DFT results

Compound  Symmetry  Theory  Result
SrCa3Pt  Cmmm  r²SCAN  net magnetization 0.00 μB per atom
layered perovskite Sr2Nb2O7  Cmc2_1  a switching path (energies and Berry phases in r²SCAN)  ideal polarisation reversal field 2.7 MV/cm
Ti4Mo2HgIn  Pmmm  r²SCAN  volume per atom 17.2 Å3/atom
KGe3P3  Pmc21  r²SCAN, of the electrons alone, at long wavelengths  Δn 0.783; optical refractive index 2.716
LaAgO2  P2_1/c  r²SCAN  formation energy -2.35 eV/atom
Li2ZnSiTe4  I-42m  HSE06  net magnetization 0.00 μB per atom
CsLiPb2  R-3m  r²SCAN  density 6.15 g cm⁻³; decomposition energy (negative if stable) 29 meV atom⁻¹; atomisation energy per atom 2.32 eV/atom; D(EF) 0.05 per eV per atom
RbNbMoO6  P41  r²SCAN  αV/3 at 300 K (r2SCAN, full QHA) 5.4 ppm/°C; percentage of the positive CTE contribution offset by negative-Grüneisen modes at 300 K (r2SCAN) 29 %; lowest linear thermal expansion coefficient in any direction at 300 K (r2SCAN) -8.4 ppm/°C; maximum directional CTE α_max (r2SCAN, 300 K) 11.4 ppm/°C; r2SCAN linear CTE along the least expanding axis at 300 K -8.4 ppm/°C